Simulation summary

WAl5 (space group P6_322) by LAK => volume 15.1 Å³/atom
Al2Ga2SbAs3 (space group R3m) by r²SCAN => volume 24.4 Å³/atom
GeSSe, two-dimensional crystal, two layers, turned 180°, Se over Se by HSE03 (remark: doubtful) => electron affinity 5.88 eV
α-ferrous sulphate by HSE => net moment 0.67 μB/atom
tungsten telluride (WTe2), two-dimensional crystal, two layers, turned 180°, Te over W by rev-vdW-DF2 => electron affinity 3.85 eV
GeCAs2O (space group Cc) by MACE-MPA-0 (machine-learned potential) => volume 17.9 Å³/atom
In6AsPSb4 (space group P3m1), 1 + 1 superlattice by r²SCAN (remark: doubtful: it includes the strain energy of another functional's geometry) => energy of formation -0.26 eV/atom
BiSbSe2Te, two-dimensional crystal by LDA (VWN) => calculated band gap 0.77 eV